| formula | symmetry | functional | E_form [eV atom⁻¹] |
|---|---|---|---|
| B2CS | Pna21 | DFT-r2SCAN | -0.22 |
| AuTl2PSe4 | P21/m | r2SCAN+rVV10 | -0.30 |